Computed values

r2SCAN+rVV10 gives an unsupported (110) slab of rutile TiO2 (space group P42/mnm) containing 6 cation layers (1 Ca_Ti and 1 V_O in a bare 2×1 cell of 38 Å², dopants in the first subsurface cation layer) (remark: not checked against measurements; includes a move of the O vacancy to the surface) an average effective coordination number (ECN) of calcium atoms of 5.3, a mean distance from Ca to its bonded neighbours of 2.293 Å, a mean QTAIM charge of Ca of 1.61 e, a minimum Ca–oxygen vacancy separation of 3.50 Å and an average change in host bond vectors far from the dopant sites of 0.02 Å.